Simulation summary

With LDA, we obtain for palmierite-type Ba3Nb2O8 (R-3m, rhombohedral) a mean electron mass of 0.43 electron masses.
With mBJ, we obtain for BaBiSbO6 (P312) a mean electron mass of 0.77 electron masses.
With r2SCAN, we obtain for Ga5AlP2Sb4 (C2) (-2.4% biaxial strain in the (001) plane, other dimensions held) a mean electron mass of 0.15 electron masses.
Calculations on Ag3AlGa2S6 (P31c) (+2.4% uniaxial strain along [11-20]) with SG4 (remark: doubtful: the result may have an error that comes from the set-up or the analysis) yield a mean electron mass of 0.39 electron masses.
With r2SCAN+D3(BJ), we obtain for MgAl2Se4 (R-3m, rhombohedral) a mean electron mass of 0.20 electron masses.
Calculations on GeBi2Te4 (R-3m, rhombohedral) ((10-10) biaxial strain, ε∥ = +2%, ε⊥ = 0) with TASK yield a mean electron mass of 0.17 electron masses.
Calculations on chalcopyrite lithium indium telluride with rSCAN yield a mean electron mass of 0.24 electron masses.
Calculations on CsRbNiC2 (P-6m2) with PBEsol yield a mean electron mass of 0.28 electron masses.
Calculations on 1T-platinum(IV) sulfide ([11-20], [0001] shear strain component = +2.25%) with optB88-vdW (remark: doubtful) yield a mean electron mass of 0.28 electron masses.
Calculations on cubic perovskite potassium manganese chloride ((111) biaxial strain, ε∥ = -3%, ε⊥ = 0) with HSE06 (remark: doubtful) yield a mean electron mass of 0.82 electron masses.
With LDA, we obtain for GeSn2Zn3O6 (P4mm, tetragonal) a mean electron mass of 0.61 electron masses.
Calculations on CsCuZnSe2 (Cmme, orthorhombic) with r2SCAN yield a mean electron mass of 0.41 electron masses.
Calculations on PbZnSe2 (I-42d, tetragonal) with r2SCAN (remark: doubtful) yield a mean electron mass of 0.42 electron masses.
With vdW-DF-cx, we obtain for Rb3AlF6 (I4/mmm, tetragonal) (constrained to the Cs3AlF6 lattice) a mean electron mass of 0.52 electron masses.
Calculations on K5H4Br (R-3m, rhombohedral) with LDA (remark: doubtful) yield a mean electron mass of 0.56 electron masses.
Calculations on PdSnF6 (R-3m, rhombohedral) with r2SCAN yield a mean electron mass of 0.57 electron masses.
With r2SCAN, we obtain for monoclinic indium tantalate ((001) in-plane biaxial strain of -0.5%) a mean electron mass of 1.07 electron masses.
Calculations on Ba2LaTaO6 (R-3) (+0.75% uniaxial strain along [1-100]) with HSE06 (remark: doubtful) yield a mean electron mass of 0.72 electron masses.
With PBEsol, we obtain for Ba3Ti2O7 (Imm2, orthorhombic) a mean electron mass of 0.77 electron masses.
Calculations on germanium(IV) fluoride (GeF4) (C2/c, monoclinic) with LDA yield a mean electron mass of 0.64 electron masses.
Calculations on ordered TlCd0.5Zn0.5F3 (Fm-3m, cubic) with HSE06 yield a mean electron mass of 0.56 electron masses.
Calculations on GaScO3 (R3m, rhombohedral) with PBEsol yield a mean electron mass of 0.28 electron masses.
With PBEsol, we obtain for SrSnZr2O6 (R3) (at 8 GPa) a mean electron mass of 0.70 electron masses.
Calculations on C3H6N10O3 (P1, triclinic) (external pressure of 2 GPa) with r2SCAN+rVV10 (remark: doubtful) yield a mean electron mass of 4.94 electron masses.